DFT results

optB88-vdW//r2SCAN+rVV10 run on amorphous SiO2 film surface with an areal OH density of 4.1/nm², MoO2Cl2 adsorbed on a full inhibitor layer of (dimethylamino)trimethylsilane (bound by SiMe3(NMe2) + H* → SiC3H9* + C2H7N; 2.8 per nm²), less one molecule per cell,, lateral cell area: 1.45 nm² (remark: not checked against measurements; one patch of a glass that a learned potential made; the slab has a lower form) finished: non-dissociative adsorption energy (negative if bound) = -0.53 eV